DFT results

optB88-vdW//rev-vdW-DF2 run on reaction Cu(hfac)2(g) + 4 O2(g) + 2 NH3(g) → Cu(s) + Hhfac(g) + 5 CO2(g) + N2(g) + 6 HF(g), Hhfac: hexafluoroacetylacetone (enol), hfac: hexafluoroacetylacetonate (remark: this method missed its lab check, putting depositions too far uphill) finished: electronic reaction energy = -18.57 eV, reaction free energy with each gas at 1 bar (200 °C) = -23.00 eV, reaction free energy with each gas at 1 bar (300 °C) = -23.86 eV, reaction free energy with each gas at 1 bar (400 °C) = -24.73 eV
RPBE//rev-vdW-DF2 run on reaction Ir(C2H4)2(acac)(g) + 43/2 O3(g) → Ir(s) + 7 CO2(g) + 2 CO(g) + 43/2 O2(g) + 15/2 H2O(g), acac: acetylacetonate (remark: this method missed its lab check, putting depositions too far uphill) finished: electronic reaction energy = -74.68 eV, reaction free energy with each gas at 1 bar (200 °C) = -85.29 eV, reaction free energy with each gas at 1 bar (300 °C) = -87.54 eV, reaction free energy with each gas at 1 bar (400 °C) = -89.74 eV
rev-vdW-DF2 run on reaction MoI4(g) + 2 Si2H6(g) → MoSi2(s) + 2 SiI2(g) + 6 H2(g), per MoI4 consumed (remark: this method missed its lab check, putting depositions too far uphill) finished: electronic reaction energy = -1.27 eV, reaction free energy with each gas at 1 bar (200 °C) = -4.14 eV, reaction free energy with each gas at 1 bar (300 °C) = -4.68 eV, reaction free energy with each gas at 1 bar (400 °C) = -5.22 eV
r2SCAN+rVV10//rev-vdW-DF2 run on reaction Mo(PhEt)2(g) + 32 H2O(g) → Mo(s) + 16 CO2(g) + 42 H2(g), PhEt: ethylbenzene (remark: this method missed its lab check, putting depositions too far uphill) finished: electronic reaction energy = 18.71 eV, reaction free energy with each gas at 1 bar (200 °C) = -1.53 eV, reaction free energy with each gas at 1 bar (300 °C) = -4.20 eV, reaction free energy with each gas at 1 bar (400 °C) = -6.98 eV
optB88-vdW//rev-vdW-DF2 run on reaction 7 AlH3(N(CH3)3)(g) + 4 Ti(CH3)Cl3(g) → Al3Ti(s) + 3 TiCl4(g) + 4 AlH2(CH3)(g) + 7 N(CH3)3(g) + 13/2 H2(g) (remark: this method missed its lab check, putting depositions too far uphill) finished: electronic reaction energy = 3.10 eV, reaction free energy with each gas at 1 bar (200 °C) = -3.26 eV, reaction free energy with each gas at 1 bar (300 °C) = -4.47 eV, reaction free energy with each gas at 1 bar (400 °C) = -5.68 eV
optB88-vdW//rev-vdW-DF2 run on the reaction 2 Zn(C2H5)2(g) + WO2Cl2(g) → W(s) + 2 Zn(C2H5)Cl(g) + C2H4(g) + 2 CO(g) + 3 H2(g) (remark: this method missed its lab check, putting depositions too far uphill) finished: electronic reaction energy = 3.70 eV, reaction free energy with each gas at 1 bar (200 °C) = -0.15 eV, reaction free energy with each gas at 1 bar (300 °C) = -0.80 eV, reaction free energy with each gas at 1 bar (400 °C) = -1.46 eV
r2SCAN+rVV10//rev-vdW-DF2 run on reaction Rh(acac)(cod)(g) → Rh(s) + 11/2 C2H2(g) + 2 CO(g) + 4 H2(g), acac: acetylacetonate, cod: 1,5-cyclooctadiene (remark: this method missed its lab check, putting depositions too far uphill) finished: electronic reaction energy = 17.99 eV, reaction free energy with each gas at 1 bar (200 °C) = 8.68 eV, reaction free energy with each gas at 1 bar (300 °C) = 7.05 eV, reaction free energy with each gas at 1 bar (400 °C) = 5.41 eV
RPBE//rev-vdW-DF2 run on reaction Sc(Me-amd)Cp2(g) + 27/5 Al(CH3CH(CH2)CH3)3(g) → Al3Sc(s) + 12/5 AlCp(g) + 81/5 CH3C(CH2)CH3(g) + 2 HCN(g) + 53/5 H2(g), Me-amd: N,N'-dimethylacetamidinate (remark: this method missed its lab check, putting depositions too far uphill) finished: electronic reaction energy = 14.33 eV, reaction free energy with each gas at 1 bar (200 °C) = -5.95 eV, reaction free energy with each gas at 1 bar (300 °C) = -9.52 eV, reaction free energy with each gas at 1 bar (400 °C) = -13.10 eV